Computed values

According to scalar-relativistic CCSD(T), the Sr–Pd pair (neutral atoms, isolated) (lowest electronic state found, classical scattering, repulsive part of the potential, vs. center-of-mass energy) (remark: not checked against measurements; less sure, as one determinant describes the pair poorly) has a transport cross section at 1000 eV of 1.75 Å² and a transport cross section at 3000 eV of 0.914 Å². At the scalar-relativistic Hartree-Fock level, an isolated pair of neutral Sr and Lu atoms (lowest electronic state found, classical scattering by the repulsive part of the potential, by centre-of-mass energy) (remark: not checked against measurements) shows a transport cross section at 100 eV of 5.30 Å², a transport cross section at 300 eV of 3.26 Å², a transport cross section at 1000 eV of 1.80 Å² and a transport cross section at 3000 eV of 1.00 Å². At the scalar-relativistic PBE0 level, the As–Tc pair (neutral atoms, isolated) (lowest electronic state found, classical scattering, repulsive part of the potential, vs. center-of-mass energy) (remark: not checked against measurements) shows a transport cross section at 100 eV of 4.43 Å², a transport cross section at 300 eV of 2.80 Å², a transport cross section at 1000 eV of 1.51 Å² and a transport cross section at 3000 eV of 0.809 Å². According to scalar-relativistic PBE0, an isolated pair of neutral P and Cu atoms (lowest electronic state found, classical scattering by the repulsive part of the potential, by centre-of-mass energy) (remark: not checked against measurements) has a transport cross section at 100 eV of 2.89 Å², a transport cross section at 300 eV of 1.76 Å², a transport cross section at 1000 eV of 0.910 Å² and a transport cross section at 3000 eV of 0.426 Å². According to scalar-relativistic ωB97M-V, the Mn–Se pair (neutral atoms, isolated) (lowest electronic state found, classical scattering, repulsive part of the potential, vs. center-of-mass energy) (remark: not checked against measurements) has a transport cross section at 100 eV of 3.79 Å², a transport cross section at 300 eV of 2.34 Å², a transport cross section at 1000 eV of 1.22 Å² and a transport cross section at 3000 eV of 0.610 Å². According to scalar-relativistic r2SCAN, the Ar–In pair (neutral atoms, isolated) (lowest electronic state found, classical scattering, repulsive part of the potential, vs. center-of-mass energy) (remark: not checked against measurements) has a transport cross section at 100 eV of 4.43 Å², a transport cross section at 300 eV of 2.59 Å², a transport cross section at 1000 eV of 1.36 Å² and a transport cross section at 3000 eV of 0.666 Å². At the scalar-relativistic PBE0 level, the Cs–Hf pair (neutral atoms, isolated) (lowest electronic state found, classical scattering, repulsive part of the potential, vs. center-of-mass energy) (remark: not checked against measurements) shows a transport cross section at 100 eV of 5.99 Å², a transport cross section at 300 eV of 3.77 Å², a transport cross section at 1000 eV of 2.12 Å² and a transport cross section at 3000 eV of 1.19 Å². At the scalar-relativistic ωB97M-V level, the N–Mg pair (neutral atoms, isolated) (lowest electronic state found, classical scattering, repulsive part of the potential, vs. center-of-mass energy) (remark: not checked against measurements) shows a transport cross section at 100 eV of 1.75 Å², a transport cross section at 300 eV of 0.879 Å², a transport cross section at 1000 eV of 0.373 Å² and a transport cross section at 3000 eV of 0.135 Å². At the scalar-relativistic r2SCAN level, the Na–Tc pair (neutral atoms, isolated) (lowest electronic state found, classical scattering, repulsive part of the potential, vs. center-of-mass energy) (remark: not checked against measurements) shows a transport cross section at 100 eV of 3.43 Å², a transport cross section at 300 eV of 1.94 Å², a transport cross section at 1000 eV of 0.960 Å² and a transport cross section at 3000 eV of 0.453 Å². At the scalar-relativistic CCSD(T) level, the Li–Sc pair (neutral atoms, isolated) (lowest electronic state found, classical scattering, repulsive part of the potential, vs. center-of-mass energy) (remark: not checked against measurements) shows a transport cross section at 100 eV of 1.66 Å², a transport cross section at 300 eV of 0.760 Å², a transport cross section at 1000 eV of 0.292 Å² and a transport cross section at 3000 eV of 0.0999 Å². At the scalar-relativistic PBE0 level, the Mn–Ir pair (neutral atoms, isolated) (lowest electronic state found, classical scattering, repulsive part of the potential, vs. center-of-mass energy) (remark: not checked against measurements) shows a transport cross section at 100 eV of 4.00 Å², a transport cross section at 300 eV of 2.66 Å², a transport cross section at 1000 eV of 1.56 Å² and a transport cross section at 3000 eV of 0.864 Å². According to scalar-relativistic ωB97M-V, the Ir–Pb pair (neutral atoms, isolated) (lowest electronic state found, classical scattering, repulsive part of the potential, vs. center-of-mass energy) (remark: not checked against measurements) has a transport cross section at 100 eV of 6.05 Å², a transport cross section at 300 eV of 4.03 Å², a transport cross section at 1000 eV of 2.38 Å² and a transport cross section at 3000 eV of 1.38 Å².